DFT results

Compound  Case  Method  Remark  Result
hydroxylated m-ZrO2(-111) slab with 4.5 bridge-bonded OH per nm² of surface  surface Zr atom (bonded to 6 O, and to O of the adsorbate; 1.6 Å below the adsorbate-free surface's top heavy atom) beside intact adsorbed Mo(CO)6, at a coverage of 0.75/nm²  HSE06 ΔSCF on r²SCAN+rVV10 geometries  its lab check passed, but had no case like this; less sure for a transition metal in a compound  Zr 3d5/2 core-level shift with respect to the substrate line -0.21 eV
clean α-Al2O3(0001) surface  etch step *OH + *OH → *O + H2O(g) (H2O forming from OH and a neighbouring OH; once the site has reacted with 2 HF), surface area of 1.37 nm² per cell  transition-state theory on rev-vdW-DF2//r²SCAN+rVV10  not checked against measurements; the initial surface may have a lower form; the products lie above the transition state  log10 of the rate constant for crossing the barrier (in s⁻¹) at 25 °C -9.6; log10 of the rate constant for crossing the barrier (in s⁻¹) at 250 °C 0.4; log10 of the rate constant for crossing the barrier (in s⁻¹) at 600 °C 5.8